At the GGA-PBEsol level, Br6NaRb2Tl (space group R-3, No. 148) shows a mean electron mass of 0.47 m_e.

At the GGA-PBEsol level, Cs4KF5 (space group I4) shows a mean electron mass of 0.42 m_e.